Simulation summary

- monoclinic zirconium(IV) oxide, Ru substitutional on Zr (Ru_Zr), charge -1, spin 1/2, about C1 symmetry, nucleus: Zr with 7 O at 2.05 to 2.29 Å, 3.33 Å from the atom with the most spin: HSE (remark: hardly checked against measurements for such a metal; the isotropic part is numerically unsure by about 3 MHz; the isotropic part lacks core polarization) A(⁹¹Zr) principal value (smallest in magnitude) -7.23 MHz, zirconium-91 principal hyperfine coupling (intermediate in magnitude) -7.43 MHz, ⁹¹Zr principal hyperfine coupling constant of largest magnitude -9.45 MHz